Calculated properties

- WSi2, [1-10] step on the (110) surface, C11b structure, unreconstructed, one layer high, from the vicinal (1 1 -1) surface with terraces 7.8 Å wide, second lowest-energy edge termination in PBEsol at midway chemical potentials, whose least coordinated atom is Si with 5 neighbours, stoichiometric, for the Si atom with 5 neighbours within 3.13 Å: GGA-PBEsol displacement Δz from the ideal bulk site along the outward normal of the vicinal surface 0.14 Å, mean signed deviation of bond lengths from their bulk values 0.0 %
- the gas-phase reaction SiH3Et → SiH2 + C2H6: ωB97M-V//PBE0-D3(BJ) (remark: this method missed its lab check) enthalpy of activation, ΔH‡, at T = 298 K for one step 292.0 kJ/mol, Gibbs activation energy of the one-step reaction at 298 K and 1 bar 289 kJ/mol, Gibbs activation energy of the one-step reaction at 500 K and 1 bar 287 kJ/mol, Gibbs activation energy of the one-step reaction at 700 K and 1 bar 286 kJ/mol
- NiSi2 in Fm-3m, #225, freestanding 0.62 nm thick membrane with (111) surface orientation, made, 6 atomic layers, Si termination top and bottom, bulk-truncated d_12(Si–Ni) = 0.78 Å, ordered O adatoms (8 nm⁻²) on the top face only, 300 K, I ∥ [10-1]: r2SCAN meta-GGA (remark: not checked against measurements) conductance per unit width in the ballistic limit 3.34 G₀/nm, ballistic conductance per unit cross-sectional area 0.416 ×10¹⁵ S/m², specific ballistic conductance (G/A) divided by its bulk value 0.755, electrical conductivity normalized to the bulk value for the same constant relaxation time 0.743
- diamond-cubic Ge in Fd-3m, #227, substitutional Mn dopant, μ_i = μ_i(pure element) for every species: HSE06 hybrid DFT (remark: an unsure finite-size correction; a hybrid suits this metal reservoir poorly; not checked against measurements) midgap formation energy 0.81 eV, ground-state defect charge for E_F − E_V = E_g/2 -1 e, ΔE_f(q = -1) with the Fermi energy at the VBM 1.19 eV, ΔE_f(q = -2) with the Fermi energy at the VBM 1.89 eV
- amorphous gallium-zinc oxide (1:1 Ga:Zn), O atom (neighbours Ga at 1.84 Å (which has 4 O), Ga at 1.96 Å (5 O), Zn at 2.02 Å (4 O); 1.92 Å from the defect) at an O vacancy (charge +2; the missing O was bonded to 2 Ga and 1 Zn; nearest metals Ga at 1.9 Å, Ga at 2.0 Å, Zn at 2.2 Å, Zn at 3.1 Å and Ga at 3.2 Å): r2SCAN meta-GGA (remark: such values missed their lab check; a learned potential made the glass) ¹⁷O quadrupole coupling constant (C_Q) 5.43 MHz, EFG asymmetry parameter η 0.75
- In-Ga-Zn oxide (amorphous, 10:1:1 metal atomic ratio), O atom (neighbours In at 2.11 Å (which has 5 O), In at 2.23 Å (4 O), In at 2.25 Å (5 O), In at 2.34 Å (5 O); 2.09 Å from the defect) at an O vacancy (charge +2; the missing O was bonded to 4 In; nearest metals In at 2.1 Å, In at 2.3 Å, In at 2.7 Å, In at 2.9 Å and In at 3.2 Å): r²SCAN with half a core hole (remark: such values missed their lab check; a learned potential made the glass) O K-edge absorption onset shift relative to the same atom without the defect 0.21 eV, O K-edge absorption centroid shift relative to the same atom without the defect -0.15 eV
- Mg-substituted ZnO in the layered hexagonal phase, kept flat, with Mg at 8.33% cation-site occupancy, zero stress, one Zn44Mg4O48 special quasirandom structure (SQS): r²SCAN+rVV10 Zn effective coordination number 4.5, mean Zn bond length 2.026 Å, Mg effective coordination number 4.8, mean Mg bond length 2.027 Å, O effective coordination number 4.5, mean O bond length 2.026 Å
- gaseous NiCl2(NHMe2)⁻, doublet, anion of: dichloro(dimethylamine)nickel: ωB97X-D3(BJ) maximum Hirshfeld N_α − N_β on one Cl atom 0.02, Hirshfeld spin population on the dimethylamine ligand 0.03
- tetragonal (P42/nmc) HfO2 with Ce on 6.25% of the cation sites, clamped to the polar phase's (111) plane at +1% biaxial strain, in its own lowest orientation, one quasi-random Hf30Ce2O64 cell: r2SCAN meta-GGA (remark: not checked against measurements; the tetragonal cell is distorted, and is tetragonal only on average) short lattice constant of the pseudocubic cell 5.105 Å, intermediate pseudocubic lattice parameter 5.129 Å, longest edge of the pseudocubic cell 5.254 Å
- hexagonal GaN, interstitial H adjacent to Ge incorporated on the Ga sublattice, M_tot = 1 μ_B at q = +1, M_tot = 0 μ_B at q = 0, metastable state at q = +1: HISS + one-dimensional multiphonon theory with HSE06 coupling (remark: one charge is never the lowest (negative U); the pair isn't bound at some charges; such values missed their lab check badly, and real capture can be far faster) direct non-radiative multiphonon capture cross-section for electrons at 300 K, defect initially in charge state +1 3.2e-15 cm², direct nonradiative multiphonon hole capture cross section at T = 300 K, initial charge state 0 1.9e-17 cm²
- AlN in P6_3mc, #186, lattice N atom given an initial recoil energy, B4 (wurtzite) structure, knock-on atom with 4 bonds to Al, 192-atom box at 0 K, impulse tilted about 3° from one bond and directed towards its other end, 3° from aiming at a first neighbour, at 71° to the c axis, Al atom at forward distance 1.9 Å and lateral offset 0.1 Å, one simulation with 39.1 eV initial kinetic energy: HSE06 on r²SCAN geometries (remark: not checked against measurements) stored energy E_stored of the displacement damage after structural relaxation 11.56 eV
- InAs in F-43m, intrinsic stacking fault on (111), with 10×10²⁰ free electrons per cm³: r2SCAN meta-GGA (remark: not checked against measurements) fault energy per unit area 41.9 mJ/m²
- unsupported 8-cation-layer (001) slab cleaved from ferroelectric o-ZrO2 (Pca21), polar axis [001], positive face: F⁻ added, negative face: O → F, 1 each per 27 Å²: r²SCAN+rVV10 (remark: not checked against measurements) average bond length of 2-fold coordinated F at the negative polar surface 2.15 Å, average Bader charge of F bonded to 2 cations at the negative polar face -0.77 e, average bond length of 2-fold coordinated O at the negative polar surface 1.99 Å, average Bader charge of O bonded to 2 cations at the negative polar face -1.20 e, average bond length of 3-fold coordinated O at the negative polar surface 2.18 Å, average Bader charge of O bonded to 3 cations at the negative polar face -1.35 e
- 0.5 ML O(3-fold hollow)/Mo(110)-(2×1), C atom (bonded to 3 H and C; 3.8 Å above the adsorbate-free surface's top heavy atom) of intact adsorbed acetylacetone (enol), adsorbed at an areal density of 0.89/nm²: RPBE ΔSCF on r²SCAN+rVV10 geometries (remark: its lab check passed, but had no case like this; at best metastable, as a reacted form is lower; the hole is probably overscreened in this small cell) binding energy of the C 1s photoemission line (zero at the Fermi level, calibrated using one measured line) 285.64 eV
- amorphous Ta2O5 with 4.7 OH per 100 Å² of surface, reaction O-H* + HfCp2Cl2 → O-Hf(C5H5)2Cl* + HCl (HfCp2Cl2 = dichlorobis(cyclopentadienyl)hafnium), 1.27 nm² supercell: r²SCAN+rVV10 (remark: one patch of a glass that a learned potential made; the slab has a lower form) d_TS(H–Cl) of the bond formed in the reaction 1.71 Å, d_TS(Hf–O) of the bond formed in the reaction 2.07 Å, d_TS(O–H) of the bond cleaved in the reaction 1.09 Å, d_TS(Hf–Cl) of the bond cleaved in the reaction 3.55 Å, lower bound on the magnitude of the imaginary vibrational frequency at the transition state 37 cm⁻¹, ZPE correction to the transition-state energy, relative to the separated reactants -0.02 eV
- amorphous SiO2 with 4.1 OH per nm², reaction Mo(cht)(CO)3 → Mo(cht)(CO)2* + CO (Mo(cht)(CO)3 = tricarbonyl(cycloheptatriene)molybdenum), 1.45 nm² cell: r²SCAN+rVV10 (remark: one patch of a glass that a learned potential made; the slab has a lower form) bond distance of the new Mo-O bond in the final state 2.43 Å